r²SCAN+rVV10 gives NaSH in P21/m a ΔE_f of -0.8 eV per atom. As measured, NaSH (R-3m) has a formation enthalpy of -237.23 kJ/mol (298 K).
PBE0 gives FeGa8Si7O28 in #1 a ΔE_f of -2.3 eV per atom.
DFT (r2SCAN) gives Ta2Se in P4/nmm a ΔE_f of -0.5 eV per atom.
DFT (r2SCAN) gives Tl2Cu2Hf3Se8 in #12 a ΔE_f of -1.1 eV per atom.
DFT (r2SCAN) gives LiSrBS3 in Pnma a ΔE_f of -1.4 eV per atom.
DFT (r2SCAN) gives Cd24Zn7WO32 in #8 a ΔE_f of -1.3 eV per atom.
DFT (r2SCAN) predicts that AlN (aluminium nitride) has a ΔE_f of -1.6 eV per atom. In the lab, AlN (P63mc) shows a formation enthalpy of -318 kJ/mol (298.15 K).
r²SCAN+rVV10 gives ZrTeS in P3m1 a ΔE_f of -1.4 eV per atom.